Compound  Space group  Case  Method  ¹⁴N quadrupole coupling constant e²qQ/h [MHz]  Voronoi atomic spin population ρ [electrons]
wurtzite AlN  No. 186  Ca_Al–Li_Al pair, charge -2, spin 1/2, about Cs symmetry, nucleus: N with 4 Al at 1.86 to 1.92 Å, 2.81 Å from the atom with the most spin, mean of 2 alike  r2SCAN on HSE06 geometries  -0.32  0.033